Calculated properties

Ca2Ge3O8 (C2/m, no. 12), (110) slab, 15.4 Å thick by PBEsol => E_vac − E_CBM 3.64 eV
Ag3AsSe4 (Pmn21, no. 31), (100) slab, 4.0 Å thick by r2SCAN => E_vac − E_CBM 4.68 eV
silicon monotelluride (C2, no. 5), two-dimensional structure, 3-layer slab by r²SCAN+rVV10 => E_vac − E_CBM 3.68 eV
KAuSe (Cmcm, no. 63), (010) slab, 8.1 Å thick by r2SCAN => E_vac − E_CBM 2.30 eV
RaBe2P2 (I4/mmm, no. 139), (100) slab, 11.3 Å thick by r²SCAN+D3(BJ)-ATM => E_vac − E_CBM 3.24 eV
MgSn7O8 (Amm2), sheet, 2 layers by sX-LDA (remark: doubtful) => E_vac − E_CBM 2.96 eV
BaPdS2, (110) thin film, ~11 Å thick, outermost Ba replaced by Pb by PBEsol => E_vac − E_CBM 4.15 eV
CdHg2Se2Te (Cmc21, no. 36), (100) slab, 13.2 Å thick by HISS => E_vac − E_CBM 4.39 eV